Simulation summary

Within rev-vdW-DF2, the band of the symmetric Si-C stretch of CH3 bonded to Si (one mode per cell) at the reacting site after the step SiMe3Cl → SiMe3* + Cl* on bare Si(100), with buckled dimers (p(2×2)) (1.2 nm² cell) (remark: the product may have lower forms) is found to have an average bond length for the stretching mode of 1.885 Å. Within harmonic transition-state theory on RPBE//rev-vdW-DF2, the reaction Ti(CH3CH(CH2)CH3)(CH3)Cl2* + H* → Ti(CH3)Cl2* + CH3CH(CH3)CH3* on Al-terminated γ-TiAl(110) (remark: a much lower path may exist) is found to have a log10 k_fwd (s⁻¹ per site, unit coverages) at 200 °C of 1.7, a log10 k_fwd (s⁻¹ per site, unit coverages) at 300 °C of 3.9 and a log10 k_fwd (s⁻¹ per site, unit coverages) at 400 °C of 5.4. the gas-phase formation of Nb(SiHCl2)Cl4 and HCl from NbCl5 and SiH2Cl2 by silylation was studied in transition-state theory with Eckart tunneling on PW6B95-D3(BJ)//ωB97X-D3(BJ) (remark: not checked against measurements), where its log10 k at 100 °C (high-pressure limit, k in cm³ molecule⁻¹ s⁻¹) equals -30.8, its log10 k at 200 °C (high-pressure limit, k in cm³ molecule⁻¹ s⁻¹) equals -27.4, its log10 k at 300 °C (high-pressure limit, k in cm³ molecule⁻¹ s⁻¹) equals -25.1 and its log10 k at 400 °C (high-pressure limit, k in cm³ molecule⁻¹ s⁻¹) equals -23.5. H_O in a-GaZnO (Ga:Zn = 1:1) (per-site values, averaged) was studied in HSE06 (remark: a learned potential made the glass; not checked against measurements; leaves out levels buried in the valence band, so may be too shallow; some of its traps are shallow in r2SCAN, and may ionise in a larger cell), where its position of the filled Kohn-Sham defect state relative to the CBM, q = -1 equals -1.60 eV. Within PBEsol, monoclinic HfO2, space group P21/c, doped with dysprosium (18.8% of cation sites) and containing 4.69% compensating oxygen vacancies (zero pressure, one Hf26Dy6O61 SQS) is found to have an εr^S (static, mean) of 17.6, a lowest principal clamped static permittivity ε^S of 15.7, a middle principal static relative permittivity at fixed strain of 18.1 and a highest principal component of the static clamped-strain permittivity of 19.2. The reaction N-H* + Hf(NMe2)4 → N-Hf(NMe2)3* + HNMe2 (Hf(NMe2)4 = tetrakis(dimethylamido)hafnium) at a full inhibitor layer of acetic acid (bound by AcOH + NH2* → C2H3O2* + NH3; 4.3 per nm²) on amorphous Si3N4 with 4.3×10¹⁴ cm⁻² NH2 and 4.3×10¹⁴ cm⁻² NH (A = 1.16 nm², P = 10 Pa) was studied in transition-state theory on rev-vdW-DF2//r2SCAN+rVV10 (remark: not checked against measurements; its edge-sharing tetrahedra may be unusually reactive; one patch of a glass that a learned potential made; the slab has a lower form; with estimated vibrations), where its Arrhenius activation energy at 250 °C, relative to the adsorbed state equals 1.47 eV, its decadic logarithm of the rate coefficient in s⁻¹ for reaction out of the adsorbed state at 250 °C equals -5.0, its log10 of the rate constant of the reverse reaction in s⁻¹ at 250 °C equals 9.9 and its base-10 logarithm of the reactive sticking coefficient, 250 °C equals -18.5. Within PBE0-D3(BJ)//ωB97X-D3(BJ), the gas-phase dissociative electron attachment e⁻ + (SiMe2OMe)2O → CH3OSi(CH3)OSi(CH3)2OCH3⁻ + CH3 (parent molecule: 1,3-dimethoxytetramethyldisiloxane) (remark: not checked against measurements) is found to have a thermochemical threshold Eth(0 K) of 2.77 eV. Within r2SCAN with semicore states, an O atom (bonded to 2 In and 1 Zn at 1.90 to 2.17 Å) in amorphous In-Zn mixed oxide with a molar In-to-Zn ratio of 1:2 (defect-free quenched configuration #2) (remark: such values missed their lab check; a learned potential made the glass) is found to have a C_Q (e²qQ/h) of ¹⁷O of 4.50 MHz. Cl abstraction from adsorbed SiCl2OC(CH3)(CHC(CH3)(O)), giving SiClOC(CH3)(CHC(CH3)(O))* + Cl*, on Si-terminated NiSi2(111) was studied in harmonic transition-state theory on RPBE//rev-vdW-DF2, where its log10 kf(200 °C) in s⁻¹ equals 4.8, its log10 kf(300 °C) in s⁻¹ equals 6.2, its log10 kf(400 °C) in s⁻¹ equals 7.1 and its log10 of the reverse reaction rate per site in s⁻¹ at unit coverages and 300 °C equals 5.5. A Zn atom (with a share of the trapped electrons; neighbours O at 1.94 and 2.04 Å; nearest metal Zn at 2.33 Å; 2.61 Å from the defect) at interstitial H (charge -1; as a hydroxyl; nearest metals Zn at 2.4 Å, Zn at 2.5 Å, Zn at 2.6 Å, Zn at 2.8 Å and Ga at 2.8 Å) in amorphous Ga-Zn mixed oxide with a molar Ga-to-Zn ratio of 2:1 was studied in r²SCAN (remark: a learned potential made the glass; metals trap two of the electrons, and in HSE06 such forms are almost never as stable as charge +1; includes a lasting rearrangement of the glass), where its change in s-orbital occupation in the atomic sphere relative to the same atom in the defect-free structure equals 0.13. Within binary-encounter-Bethe (BEB) theory on Hartree-Fock orbitals with an ωB97M-V threshold, gaseous GaMe(hfac) (name: (hexafluoroacetylacetonato)(methyl)gallium) (remark: not checked against measurements) is found to have a kiz (Maxwellian, Te = 2 eV) of 3.7e-16 m³/s, a kiz (Maxwellian, Te = 3 eV) of 2.3e-15 m³/s, a kiz (Maxwellian, Te = 5 eV) of 1.5e-14 m³/s and a kiz (Maxwellian, Te = 10 eV) of 9.5e-14 m³/s. the gas-phase ion-pair formation e⁻ + BMe2(CH2tBu) → BMe2⁺ + CH2tBu⁻ + e⁻ was studied in ωB97M-V//ωB97X-D3(BJ) (remark: not checked against measurements), where its thermochemical threshold Eth(0 K) equals 10.07 eV. Within rev-vdW-DF2//r2SCAN+rVV10, the reaction As (second layer) + Si (top layer) → As (top layer) + Si (second layer) (direct exchange between the top two layers; the two bonded atoms swap places directly, with no adatom or vacancy to help) on clean Si(001)-2×1, strained by −3.0% in its plane (2.22 nm² cell) (remark: not checked against measurements; a bare dimer is flat rather than buckled in some state) is found to have a forward reaction barrier, Ea,fwd of 0.86 eV, a reverse activation barrier Ea(rev) of 1.79 eV and a maximum uphill energy along the reaction pathway, from any state to any later one of 0.90 eV. Within one-shot HSE06 on r2SCAN+rVV10 orbitals and geometries, an unsupported 6-cation-layer (100) slab cleaved from ferroelectric o-HfO2 (Pca21) (polar axis c, 1×2 cell, bare, doped with 1 Si for Hf per 51 Å² cell, dopants in the second cation layer) (remark: the same calculation in r2SCAN+rVV10 missed its lab check; the doped film is only metastable; includes the doped film's leaving its phase with the dopants in the middle) is found to have a seg. energy vs. mid-slab position (negative = favourable) of 0.010 eV per Si. Within rev-vdW-DF2//r2SCAN+rVV10, the reaction C2F3O* → CF3* + CO* at a full inhibitor layer of CF3COOH (bound by CF3COOH → C2OF3* + O* + ½ H2; 3.9 per nm²) on clean Mo(110) surface (1.54 nm² of surface per supercell) (remark: r2SCAN+rVV10 missed its lab check on layers' densities and losses; the products may lie far above their lowest places) is found to have a reaction energy to the adsorbed products of 1.37 eV. A periodically ordered alloy containing 1 P_As per 4 As lattice sites in gallium arsenide in F-43m (Ga4As3P (P-43m), uncharged cell, stretched in the [111] direction with all other strains free to relax) was studied in r²SCAN (remark: on a k-mesh that may miss the band edges), where its calculated energy gap Eg at 0% elongation (top of the filled states to bottom of the empty states, vanishing if the solute adds free electrons or holes) equals 1.23 eV, its calculated energy gap Eg at 1% elongation (top of the filled states to bottom of the empty states, vanishing if the solute adds free electrons or holes) equals 1.14 eV, its calculated energy gap Eg at 2.5% elongation (top of the filled states to bottom of the empty states, vanishing if the solute adds free electrons or holes) equals 0.99 eV, its calculated energy gap Eg at 5% elongation (top of the filled states to bottom of the empty states, vanishing if the solute adds free electrons or holes) equals 0.71 eV, its calculated energy gap Eg at 7.5% elongation (top of the filled states to bottom of the empty states, vanishing if the solute adds free electrons or holes) equals 0.43 eV and its calculated energy gap Eg at 10% elongation (top of the filled states to bottom of the empty states, vanishing if the solute adds free electrons or holes) equals 0.18 eV. A Ga atom (bonded to 4 O at 1.84 to 1.88 Å) in InGaZnO4 (amorphous, quench rate = 3 K/ps) (defect-free quenched configuration #2) was studied in r²SCAN (remark: such values missed their lab check; a learned potential made the glass), where its ⁷¹Ga QCC (C_Q) equals -13.3 MHz and its EFG asymmetry parameter η equals 0.77. Within PBEsol, the surface step with line direction [1-10] on the (110) plane of cubic ruthenium aluminide in Pm-3m (unreconstructed monolayer-high step on vicinal (5 5 -1) with 14.9 Å wide terraces, second most favorable edge termination in PBEsol at the midpoint of the chemical potential range, 7-fold Ru as its least coordinated atom, Al-deficient by 0.5 atoms per step repeat compared with bulk plus terraces, at the 7-fold coordinated Ru atom with a 3.09 Å bond cutoff) is found to have an outward displacement from the bulk position normal to the vicinal surface of -0.33 Å, a mean bond-length relaxation (d − d_bulk)/d_bulk of -5.5 % and a centre of the occupied d band (εd − EF) of -2.03 eV. A random distribution of scandium vacancies in cubic scandium trialuminide in Pm-3m (12.0 defects per 100 lattice sites, i.e. 48% of the Sc sublattice) was studied in PBEsol, where its root mean square deviation (RMSD) of atomic positions from the lattice sites equals 0.12 Å and its largest principal strain against the perfect crystal at equal volume (in any cell, uncertain by up to 2 points) equals 0.4 %. Within ωB97X-D3(BJ), the first-order saddle point on the gas-phase protolysis pathway from Al(CH3)3 + H2O2 to Al(CH3)2(OOH) + CH4 (singlet pathway) is found to have a H-C distance (forming bond) of 1.50 Å and a forming-bond H-C Mayer BO of 0.36. Within r2SCAN+rVV10, the reaction Cl* + H* → HCl(g) (recombinative desorption) at neighbouring atoms of two dimers in one row (Si-Cl and Sn-H) on otherwise clean Si(001)-2×1 (2.36 nm² cell) (remark: this method missed its lab check on barriers; a state with two lone dangling bonds may have a lower, spin-polarized form; the saddle may be that of another motion) is found to have a forward reaction barrier, Ea,fwd of 1.87 eV, a backward barrier from the adsorbed products of 0.00 eV and an overall kinetic barrier for reaction and desorption (largest cumulative climb between any state and a later one) of 1.93 eV. Bis(cyclopentadienyl)ruthenium adsorbed on a full inhibitor layer of bis(dimethylamino)dimethylsilane (bound by SiMe2(NMe2)2 → SiC4H12N* + C2H6N*; 1.1 per nm²), less one molecule per cell, on bare TiN(100) surface (1.78 nm² of surface per supercell) was studied in transition-state theory on r2SCAN+rVV10 (remark: not checked against measurements; with estimated vibrations), where its Arrhenius Ea for molecular desorption at 250 °C equals 0.73 eV, its log10 of the prefactor of molecular desorption in s⁻¹ at 250 °C equals 16.3, its log10 of the molecular desorption rate constant in s⁻¹ at 150 °C equals 7.6, its log10 of the molecular desorption rate constant in s⁻¹ at 250 °C equals 9.3 and its log10 of the molecular desorption rate constant in s⁻¹ at 350 °C equals 10.4. Within r2SCAN+rVV10//rev-vdW-DF2, the reaction NH3* + I* → NH2* + HI* on Ru(0001) (remark: not checked against measurements) is found to have a ΔrE for separately adsorbed species of 2.41 eV. Within HSE06, Bi on In's site in zinc-blende InP in F-43m is found to have a Bi–P nearest-neighbour bond length for charge +2 of 2.61 Å, an off-centre displacement of the Bi atom at charge +2 of 0.03 Å, a Bi–P nearest-neighbour bond length for charge +1 of 2.66 Å, an off-centre displacement of the Bi atom at charge +1 of 0.03 Å, a Bi–P nearest-neighbour bond length for charge 0 of 2.68 Å and an off-centre displacement of the Bi atom at charge 0 of 0.18 Å.